First-principles data

| Formula | Space group | Functional | Result |
|---|---|---|---|
| Y4GaTe3 | Cmmm | r2SCAN+rVV10 | bulk modulus 62 GPa |
| Sc5Sb2 | No. 63 | r²SCAN | log moment slope with log volume 2.36; hydrostatic bulk modulus 71.9 GPa |
| Ga2CrPuO8 | No. 65 | r2SCAN+U | volume 10.8 Å³ per atom |
| Ca3Zn8Al | No. 160 | r²SCAN | permittivity at 633 nm (ε1) -24; permittivity at 633 nm (ε2) 27 |
| Pb4I7Br | P3m1 | r2SCAN+rVV10 | field gradient Vzz (Br) -4.52 ×10²¹ V/m²; field gradient's asymmetry (Br) 0.00; quadrupole coupling size (Br) 33.7 MHz; highest NQR line (Br) 16.9 MHz |
| La2Pt6SnB | No. 166 | r²SCAN | wavelength (dip in reflectance) 720 nm; reflectance (dip in reflectance) 53 % |
| LaNiIn5 | No. 123 | r²SCAN | width of hyperbolic range 0.00 eV; mean interband ε2 from 800 to 2500 nm 37 |
| CaAu2Al2 | No. 139 | r²SCAN | interband ε2 (0.5 eV) 69; interband ε2 (0.75 eV) 27; interband ε2 (1 eV) 23; interband ε2 (1.25 eV) 23; interband ε2 (1.5 eV) 25; interband ε2 (2 eV) 11 |